compound; space group; system; functional; remark; result
C3H6N10O3; P1, #1; pressurized to 8 GPa; optB88-vdW; -; hole conductivity effective mass (directional harmonic mean) 1.827 m₀
HfTaGe; I4/mmm, #139; -; PBEsol; without LO-TO splitting; ω_max(Γ) 239 cm⁻¹
Ti3Te4; P63/m; -; r2SCAN; -; density of electronic states g(E) within roughly 0.4 eV on either side of the Fermi level 0.706 states/eV per atom
ordered TiBr2.5Cl0.5; Amm2, #38; -; HSE06+D3(BJ); doubtful: a missing or small moment may come from starting with too little spin, or none; ΔE_f -1.64 eV/atom
CoNi2Al3; P-3m1, #164; -; PBEsol; -; ΔE_f -0.63 eV/atom
ordered Cs0.5Rb0.5BrCl2; R-3m, #166; -; PBEsol; -; "hole conductivity effective mass (directional harmonic mean) 1.930 m₀; arithmetic mean of the Voigt and Reuss shear moduli 6.13 GPa; polycrystalline Young's modulus (Hill) 15.85 GPa; elastic stiffness constant C11 21.79 GPa; elastic stiffness constant C12 9.75 GPa"
GaScAl2N4; I-4m2; -; HSE06; -; "mass density 4.965 g cm⁻³; ⟨d_NN⟩ 2.020 Å; a 4.259 Å; cell parameter along the c axis 8.285 Å; average of the 6 shortest interatomic distances from the Ga site 2.133 Å"
ScMn2Sn2; I4/mmm, #139; -; MACE-MPA-0 (machine-learned potential); "not the ground state; without LO-TO splitting"; ω_max(Γ) 224 cm⁻¹
Y2Mn2Ga2Si; C2/m; -; r2SCAN; -; ΔE_f -0.26 eV/atom
ordered In2.5Al0.5As0.5P3.5; R3m, #160; ε_biax = -1% in the (0001) plane; PBEsol; -; "density of electronic states g(E) within roughly 0.4 eV on either side of the Fermi level 0.162 states/eV per atom; E_strained − E_unstrained 2.405 meV/atom; mean in-plane stress σ_∥ (positive = tensile) -1.564 GPa"
Ga6AlN3As4; Imm2, #44; -; PET-OMAD-S (machine-learned potential); -; cell volume per atom 17.2 Å^3/atom
Al7N5P2; R3m; -; PET-OMat-S (machine-learned potential); -; ΔE_f -0.95 eV/atom
TiRhCoPb; F-43m, #216; -; HSE06; not the ground state; "Poisson's ratio (Voigt–Reuss–Hill average) 0.354; aggregate compressional wave velocity V_P 4.600 km/s; transverse sound velocity v_t of the polycrystalline aggregate 2.188 km/s; Debye temperature Θ_D from the average sound velocity 292.4 K"
CmSe2; Fm-3m; -; LDA; -; theoretical band gap 0.00 eV
β-Ge3N4; P63/m; -; DD-r²SCANH; -; theoretical direct band gap 4.385 eV
ZrPd8; I4/mmm, #139; -; PET-OMat-S (machine-learned potential); -; minimum optical phonon frequency ω_min at the Γ point (imaginary modes negative) 117.3 cm⁻¹